Calculated properties

When AlCo3Hf2 (space group R-3m) is calculated with r²SCAN (remark: the magnetic order is undecided), the net spin moment is 0.00 Bohr magnetons per atom.
We ran r²SCAN on Al6Na8H2Si6O27 (space group P1) and found that its net spin moment is 0.00 Bohr magnetons per atom.
We ran r²SCAN on TaB (space group I41/amd) and found that its net spin moment is 0.00 Bohr magnetons per atom.
When CdCuAgGeSe4 (space group I-4) is calculated with r²SCAN+rVV10, the net spin moment is 0.00 Bohr magnetons per atom.
We ran r²SCAN on Al2MgGeP4 (space group Pmn21) and found that its net spin moment is 0.00 Bohr magnetons per atom.
When TlHo2As3O12 (space group I41/a) is calculated with r²SCAN+rVV10 (remark: 4f moments left out), the net spin moment is 0.00 Bohr magnetons per atom.
We ran r²SCAN on CoFe4Sb4 (space group I4/m) and found that its net spin moment is 1.31 Bohr magnetons per atom.
We ran r²SCAN+rVV10 on AgRb2SbTe4 (space group Fddd) and found that its net spin moment is 0.00 Bohr magnetons per atom.
We ran r²SCANh on Sr3EuSn12O16 (space group P-6) (remark: the magnetic order is undecided) and found that its net spin moment is 0.22 Bohr magnetons per atom.
We ran r²SCAN on Zr3Te (space group I-4) and found that its net spin moment is 0.00 Bohr magnetons per atom.
We ran r²SCAN on Mo3GaB3 (space group Cmcm) and found that its net spin moment is 0.00 Bohr magnetons per atom.
We ran r²SCAN+rVV10 on GaRh12Sb11Se12 (space group P3) and found that its net spin moment is 0.00 Bohr magnetons per atom.
When PdHoSb (space group F-43m) is calculated with r²SCANh (remark: 4f moments left out), the net spin moment is 0.00 Bohr magnetons per atom.
When MoTa2Ti2ZrO14 (space group P21/m) is calculated with r²SCAN+rVV10, the net spin moment is 0.00 Bohr magnetons per atom.
When SnSr3O (space group R-3m) is calculated with r²SCAN+rVV10, the net spin moment is 0.00 Bohr magnetons per atom.
When NbLiO2 (space group P-6m2) is calculated with r²SCAN, the net spin moment is 0.00 Bohr magnetons per atom.
When Mg4SnGe11Se24 (space group P312) is calculated with r²SCAN, the net spin moment is 0.00 Bohr magnetons per atom.
We ran GGA-PBEsol on CdMg2F6 (space group P42/mnm) and found that its net spin moment is 0.00 Bohr magnetons per atom.
When LiCoP (space group Pnma) is calculated with r²SCAN, the net spin moment is 0.00 Bohr magnetons per atom.
We ran r²SCAN on TiFePt2 (space group Pmmn) and found that its net spin moment is 0.73 Bohr magnetons per atom.
When YbCN2 (space group R-3m) is calculated with r²SCAN, the net spin moment is 0.00 Bohr magnetons per atom.
We ran rev-vdW-DF2 on Li3IrPd4Zn4In4 (space group Fm-3m) and found that its net spin moment is 0.00 Bohr magnetons per atom.
When In2CdGeP4 (space group I-4) is calculated with r²SCAN+rVV10, the net spin moment is 0.00 Bohr magnetons per atom.
When YO (space group P-3m1) is calculated with r²SCAN, the net spin moment is 0.00 Bohr magnetons per atom.